Simulation summary

Task: estimate the GW (G0W0 from PBEsol) result for InSn [Pm-3m].
Answer: N(E) within ~0.2 eV of E<sub>F</sub> 0.478 states/eV per atom and ⟨v<sub>F</sub>⟩ 13.89 10⁵ m/s

Q: What does WC give for CdSnO3 [P21/m] (remark: without LO-TO splitting)?
A: The top zone-centre optical mode is 646 cm-1.

Q: What does PBEsol+SOC give for Zr<sub>2</sub>CuPdAl<sub>2</sub> [C2/m] (remark: doubtful: a missing or small moment may come from starting with too little spin, or none)?
A: The magnetic moment is 0.00 Bohr magnetons per atom.

Task: estimate the LDA result for ZrCo<sub>2</sub>As<sub>2</sub> [I4/mmm] (fixed ZrCo<sub>2</sub>P<sub>2</sub> cell).
Answer: magnetic moment 0.21 Bohr magnetons per atom

Task: estimate the r²SCAN result for AgAu<sub>5</sub>Ga<sub>2</sub> [I4/mmm].
Answer: heat of formation -0.04 eV atom⁻¹

Task: estimate the r²SCAN result for WTiC [P-3m1].
Answer: N(E) within ~0.2 eV of E<sub>F</sub> 0.579 states/eV per atom, unscreened plasma energy averaged over polarisation directions 3.481 eV, free-carrier plasma energy in the ab plane 3.769 eV, Drude plasma energy ħω_p along the c axis 2.819 eV, (ρλ)_avg over directions 13.05 10⁻¹⁶ Ω m² and (ρλ)_ab 11.09 10⁻¹⁶ Ω m²

Task: estimate the PBEsol+SOC result for B<sub>5</sub>N<sub>3</sub>As<sub>2</sub> [Imm2].
Answer: V/N 8.5 Å3/atom

Q: What does SevenNet-l3i5 (machine-learned potential) give for KCo<sub>2</sub>P<sub>2</sub> [I4/mmm]?
A: The heat of formation is -0.64 eV atom⁻¹.

Q: What does r2SCAN+D3(BJ) give for W<sub>3</sub>MoSO<sub>7</sub> [Pm]?
A: The hole conductivity effective mass (directional harmonic mean) is 0.589 m_e, the maximum phonon frequency at Γ (simulation cell) is 729.8 cm-1 and the formation energy referenced to the Pmm2 phases of W<sub>3</sub>MoS<sub>8</sub> and W<sub>3</sub>MoO<sub>8</sub> is 36.45 meV per atom.

Task: estimate the r2SCAN+SOC result for TiTaSb [I4/mmm] (+5.4% shear strain between [001] and [110]).
Answer: computed bandgap 0.00 eV

Q: What does PET-OMAD-S+D3(BJ) (machine-learned potential) give for Al<sub>4</sub>GaN<sub>5</sub> [Immm] (biaxially strained by -2.4% in the (001) plane)?
A: The strain energy E<sub>s</sub> is 20.14 meV per atom and the average of the two in-plane principal stresses (tension taken as positive) is -16.81 GPa.

Task: estimate the PBEsol+DMFT result for ZrTiTe<sub>6</sub> [Pm].
Answer: long-time d-shell moment in the paramagnet (maximum over sites) 0.000 Bohr magnetons, max. d-shell μ<sub>inst</sub> 1.578 Bohr magnetons and quasiparticle mass renormalisation 1.040